Computed values

Cu3IS (space group P2_1, monoclinic) | r2SCAN+rVV10 | density 6.04 g/cm3 | energy relative to the most stable decomposition products 43 meV atom⁻¹ | E_coh 3.55 eV atom⁻¹
Nd-Mn-Ir compound Nd2Mn4Ir13 (space group R3m, rhombohedral) | r2SCAN | ΔEf -0.4 eV atom⁻¹
beta-aluminium titanate (space group Cmcm, orthorhombic) | r2SCAN+rVV10 | net magnetic moment μ 0.0 Bohr magnetons per atom
Lu-Ga compound LuGa2 (space group Cmmm, orthorhombic) | r2SCAN | ΔEf -0.5 eV atom⁻¹
AgMg2AlTe4 (silver magnesium aluminum telluride) (space group I-42m, tetragonal) | HSE06 with spin-orbit coupling | HSE06+SOC band gap 2.45 eV | ΔSO (HSE06+SOC) 0.787 eV | VBM spin splitting (HSE06) 10 meV | HSE06 linear spin-splitting constant α_VBM 0.27 eV Å | Rashba character of the spin texture around the valence band maximum in HSE06 0.00 % | HSE06 share of the spin texture along one axis near the VBM 50 %
In2SbSe (space group P4/mmm, tetragonal) | r2SCAN+rVV10 | net magnetic moment μ 0.0 Bohr magnetons per atom
Cd4SSeTe2 (space group I-4, tetragonal) | r2SCAN+rVV10 | V/N 31 Å3/atom
Ca3Ag3In8 (space group Immm), (001) surface | r2SCAN | surface energy per unit area 0.7 J/m^2
Ta4AlC3 (space group P63/mmc) | PBEsol | density 12.95 g/cm3 | energy relative to the most stable decomposition products 0 meV atom⁻¹ | N(EF) 0.34 per eV per atom [experimental value: density 13.2 g/cm³ (β (413 MAX phase), theoretical density from lattice parameters)]
KGdCuO3 (potassium gadolinium copper oxide) (space group P2_1/m, monoclinic) | r2SCAN+U+rVV10 | computed Eg^dir 1.24 eV
Sb2Se5Sn2 (space group P-3m1, trigonal) | r2SCAN+rVV10 | density 5.96 g/cm3 | energy relative to the most stable decomposition products 29 meV atom⁻¹ | E_coh 3.22 eV atom⁻¹
Sr-Au-Zn compound Sr2Au6Zn3 (space group R-3c, rhombohedral), (11-26) slab | r2SCAN (remark: on (11−26), with the saddle 0.24 eV below the gas) | Ea(H2O(g) dissociative adsorption, r2SCAN) 0.00 eV
La3Ni4Si4 (lanthanum nickel silicide) (space group Immm, orthorhombic) | r2SCAN | average formation energy E_f for a vacancy set 1.67 eV
Tl3TaSe4 (space group I-43m) | HSE06 | computed band gap Eg 2.8 eV
PrFeSi (praseodymium iron silicide) (space group P4/nmm, tetragonal) | r2SCAN | bulk modulus 74 GPa
RbYTe2 (space group P63/mmc) | r2SCAN+rVV10 | net magnetic moment μ 0.0 Bohr magnetons per atom